Computed values

Formula, Space group, Case, Theory, Remark, Result
hydroxylated alpha-phase Al₂O₃ (0001) with 15.3 × 10¹⁴ bridging OH groups per cm², -, "O atom (in C2H6AlO3; bonded to C and O; accepting an H bond from O) of the adsorbed product of the step O-AlMe2* + O3 → O-AlMe(OOOMe)* (earlier: AlMe3 monomer binds at O-H and loses Me as CH4), areal coverage of 0.73 per square nanometer", r2SCAN ΔSCF on r2SCAN+rVV10 geometries, "its lab check passed, but had no case like this; the product may have lower forms", O 1s initial-state shift vs. the substrate line 3.22 eV
elemental lead, No. 225, "{100}-microfaceted close-packed step (A step) on the (111) surface, vicinal model: unreconstructed (223), single-height steps, terrace width = 14.1 Å", r2SCAN+rVV10 on rescaled PBEsol geometries, this method missed its lab check; not converged with the slab's thickness or the k-mesh, step formation energy E_step per unit cell along the step 130 meV; formation energy per unit length of step edge 37.0 meV/Å
amorphous In-Zn oxide (In:Zn = 5:1), -, "Zn atom (neighbours O at 1.95, 1.98, 2.06 and 2.17 Å; nearest metal Zn at 2.72 Å; 2.54 Å from the defect) at an O vacancy (charge +2; the missing O was bonded to 3 In and 1 Zn; nearest metals Zn at 2.5 Å, In at 2.6 Å, In at 2.7 Å, In at 2.7 Å and In at 3.0 Å)", LAK on r2SCAN geometries, such values missed their lab check; a learned potential made the glass, C_Q(⁶⁷Zn) 35.4 MHz; EFG asymmetry parameter η 0.79
Cl/Ge(110), -, "reaction GeH4(g) + Cl* → H* + GeH3Cl(g) (exchange with a surface group; the two bonds swap partners) at a surface Ge atom, surface cell area 1.36 nm²", ωB97M-V//r2SCAN+rVV10, not checked against measurements; includes the strain of a crowded layer, "pre-reaction adsorption energy, negative when bound -0.22 eV; ΔE_rxn from the separated reactants to the separated products -0.37 eV; reaction energy to the adsorbed product state, referenced to the separated reactants, before desorption 0.70 eV"
elemental silicon, -, "substitutional zinc atom (Zn_Si), charge state -2", PBEsol (partly with r2SCAN force constants) + T-matrix, not checked against measurements, resonant frequency of phonon–defect scattering 2.6 THz
"clean NiSi(010) (Pnma setting, b the shortest axis)", -, "Zr atom (bonded to 4 Cl, and to 2 Si and 3 Ni of the surface) of intact adsorbed ZrCl4, areal coverage of 0.89 per square nanometer", r2SCAN+rVV10, "the thin slab distorts; the surface is metastable, as it has a lower form; a bond of the surface opens", height above the topmost non-hydrogen atom of the adsorbate-free surface 1.2 Å
amorphous indium gallium zinc oxide with an atomic ratio of In:Ga:Zn = 2:1:3, -, "O atom (bonded to 2 In and 1 Zn; to 2 In and 2 Zn without the defect; 1.34 Å from the defect) at interstitial H (charge -1; as a hydroxyl; nearest metals Zn at 2.3 Å, Zn at 2.4 Å, Zn at 2.5 Å, In at 2.5 Å and Zn at 2.7 Å)", r²SCAN, "not checked against measurements; a learned potential made the glass; it may ionize in a larger cell; metals trap two of the electrons, and in HSE06 such forms are almost never as stable as charge +1; includes a lasting rearrangement of the glass; without the cell's charged background, about 0.2 eV higher per unit of positive charge; with the core hole its sign may differ", "initial-state O 1s core-level shift (CLS) from the mean O binding energy in the defect-free film -0.65 eV; initial-state contribution to the O 1s binding energy shift, referenced to the same atom with no defect present -0.41 eV"
HBr adsorbed on aminated monoclinic HfO₂ (001) with surface densities of 3.8 bridging NH₂ and 3.8 bridging OH per nm², -, "molecular adsorption, coverage 0.95 nm⁻²", r2SCAN+rVV10, "not checked against measurements; the surface is metastable, as it has a lower form; at best metastable, as a reacted form is lower in r2SCAN+rVV10", adsorption energy (negative if bound) -0.40 eV
(001)Si/Si₄O₅N₂ structure, -, O atom (bonded to 2 Si at 1.61 to 1.62 Å with an angle of 148°; 3.0 Å from the defect's centre; 2.6 Å into the amorphous Si4O5N2 from the interface) at an N dangling bond (backed by two Si) with S in place of the N (charge 0; 4.8 Å into the amorphous Si4O5N2 from the interface) in a stack, HSE06 ΔSCF, atoms' shifts narrowly missed their lab check; one small model of the interface, O 1s core-level shift (CLS) referenced to the same atom in the defect-free cell 0.06 eV
bare TiN(100) surface, -, "reaction HfCl4 → HfCl3* + Cl* at a full inhibitor layer of ethanol (bound by EtOH → C2H5O* + ½ H2; 6.7 per nm²), 1.78 nm² surface unit cell", rev-vdW-DF2//r2SCAN+rVV10, not checked against measurements, reaction energy from the separated reactants to the adsorbed products -0.40 eV
CoCl2(10-14), -, "reaction Co* + 2 Cl* + CH3CN(g) → Co vacancy + CoCl2(CH3CN)(g) at a top Co atom (originally bonded to 5 Cl), 1.49 nm² cell", rev-vdW-DF2//r2SCAN+rVV10, not checked against measurements, total reaction energy per atom removed 1.15 eV
4H-SiC (P63mc) with As on 2.78% of the C sites (1.3×10²¹ cm⁻³), -, "periodic array of neutral dopants, site beside 4 Si (hexagonal), at the undoped r2SCAN lattice, site symmetry 3m, no spin-orbit coupling", r²SCAN, "the same calculation in HSE06 missed its lab check; another form is close in energy, and other methods may prefer it", "Drude effective mass of the dopant-free host with as many conduction electrons, modelled with rigid bands 0.443 mₑ; unscreened plasma energy of the undoped host in the rigid-band approximation at the same electron concentration 2.04 eV"
dissociative attachment process e + PO(OH)₂ → O⁻ + P(OH)₂ in the gas phase, -, -, r2SCAN-D4//ωB97X-D3(BJ), not checked against measurements, thermochemical onset at 0 K 4.10 eV
methylated a-SiO₂ (SiOCH model) with 2.8 Si-CH₃ and 1.4 OH per nm², -, "reaction [C8H18O3P]* + Ru(tmm)(CO)3 → [C8H18O3P]Ru(tmm)(CO)2* + CO (Ru(tmm)(CO)3 = tricarbonyl(trimethylenemethane)ruthenium) at a full inhibitor layer of octylphosphonic acid (bound by OctPO3H2 + OH* → PC8H18O3* + H2O; 0.7 per nm²), 1.45 nm² surface unit cell", r2SCAN+rVV10, not checked against measurements; one patch of a glass that a learned potential made; the slab may have a lower form, reaction energy from the separated reactants to the adsorbed products 0.96 eV
[VO₂Cl₂]⁻ anion in water, -, "four-coordinate tetrahedral, total spin 0", ωB97M-V/SMD//B3LYP-D4 with 12 explicit outer waters, -, total charge on the outer waters from IAO population analysis -0.19 e
polar orthorhombic (Pca21) ZrO2 with Sn on 25% of the cation sites, -, "stress-free, one quasi-random Zr24Sn8O64 cell, single domain, axis 1 the long one and 3 along the polarization as counted from fluorite", PBEsol, "not checked against measurements; uncertain, as one strain is very soft", piezoelectric coefficient d33 -8.2 pm/V; piezoelectric coefficient d31 -28.2 pm/V; piezoelectric coefficient d32 -0.9 pm/V; piezoelectric coefficient d15 -15.0 pm/V; piezoelectric coefficient d24 3.8 pm/V
gaseous TaOCl3, -, name: trichlorooxotantalum, ωB97X-D3(BJ), -, tantalum–oxygen distance 1.696 Å; central atom–ligand distance d(Ta–Cl) 2.280 Å; chlorine–tantalum–chlorine angle 111 degrees; ∠Cl–Ta–O 108 degrees
"P–Cd pair (neutral atoms, isolated)", -, "lowest-energy electronic solution found, vs. two non-interacting atoms", scalar-relativistic CCSD(T), "not checked against measurements; less sure, as one determinant describes the pair poorly", interatomic potential at 0.6 Å 774.3 eV
"V–Ir pair (neutral atoms, isolated)", -, "lowest state found, φ defined by V(r) = (Z_1Z_2e²/4πε_0r)φ(r)", scalar-relativistic r2SCAN, "not checked against measurements; r2SCAN's free V atom has a configuration that isn't the lowest in CCSD(T); lacks spin-orbit coupling, which matters here", Coulomb screening factor for atoms 1 Å apart 0.00520; Coulomb screening factor for atoms 1.1 Å apart 0.00336; Coulomb screening factor for atoms 1.2 Å apart 0.00210; Coulomb screening factor for atoms 1.3 Å apart 0.00123; Coulomb screening factor for atoms 1.4 Å apart 0.000635; Coulomb screening factor for atoms 1.5 Å apart 0.000247
trisilylamine adsorbed on amorphous InGaZnO4 with 6.9 OH per nm², -, "molecular adsorption, coverage 0.86 nm⁻²", r2SCAN+rVV10, "one small patch, and a learned potential made the glass; the surface is metastable, as it has a lower form; at best metastable, as a reacted form is lower in r2SCAN+rVV10", "min. d(Si–O), adsorbate Si to surface O 2.00 Å; minimum H-bond length, surface O-H···N (H···acceptor distance) 1.84 Å; largest change in Si–N bond distance upon adsorption 0.136 Å; largest change in Si–H bond distance upon adsorption 0.012 Å"
Si-N cleavage reaction in silicon nitride wet etching by aqueous NH₂O⁻ (model cluster Si(NH₂)₃-NHSiH₃), -, "3 additional explicit water molecules, 1 M etchant, associative mechanism", ωB97M-V/SMD//B3LYP-D4, this method missed its lab check, "relative Gibbs energy of the pre-reactive complex (25 °C, separated reactants as zero) 16.9 kJ mol⁻¹; Gibbs free energy change at 25 °C from the separated reactants to transition state 1 (Si-O bond-forming step) 44.4 kJ mol⁻¹; ΔG of the first intermediate (adduct) vs. separated reactants at 25 °C 27.4 kJ mol⁻¹; Gibbs free energy change from the isolated reactants to the second transition state (hydrogen transfer) at 25 °C 60.0 kJ mol⁻¹; ΔG of the second intermediate vs. separated reactants (adduct, 25 °C) 59.8 kJ mol⁻¹; ΔG_PC relative to isolated reactants (T = 25 °C) -2.9 kJ mol⁻¹"
bare W(110) surface, -, "reaction Hf(NMe2)4 → C8H23HfN4* + H* (by C-H scission; Hf(NMe2)4 = tetrakis(dimethylamido)hafnium) at a full inhibitor layer of ethanethiol (bound by EtSH → C2H5S* + ½ H2; 6.1 per nm²), 1.48 nm² supercell, gas pressure 10 Pa", transition-state theory on r2SCAN+rVV10, "not checked against measurements; the inhibitors move aside, over an unknown barrier; with estimated vibrations", "Arrhenius activation energy of the reaction from the adsorbed state at 250 °C 2.10 eV; log₁₀ of the Arrhenius prefactor for the surface reaction starting from the adsorbed state, in s⁻¹, at 250 °C 8.5; base-10 logarithm of the unimolecular rate constant from the adsorbed state in s⁻¹ at 250 °C -11.7; lg of the reactive collision probability at the surface at 250 °C -26.6"
Si at the Σ5 (210)[001] symmetric tilt grain boundary in bcc Mo, -, "sitting substitutionally on Mo positions, solute excess counted as 1.13 solute atoms per nm²", r2SCAN + Landauer transport, this method missed its lab check on pure metals' clean boundaries; may not be converged, solute-induced increase in specific grain boundary resistance 0.006 fΩ m²; specific resistance 0.951 fΩ m²; electron reflection coefficient R (mean) 53.6 %; area-normalized Landauer conductance 0.5628 ×10¹⁵ S/m²
dissociation of adsorbed MoO(NH)Cl₄ into adsorbed MoO(NH)Cl₃ and Cl on Mo/N-terminated β-Mo₂N(001), -, -, rev-vdW-DF2, this method puts whole depositions too far uphill, reaction energy at infinite separation of the adsorbed species -2.49 eV